Computed values

BaSm2FeS5 (space group I4/mcm), (112) surface; DFT (r2SCAN); surface energy: 0.6 J/m2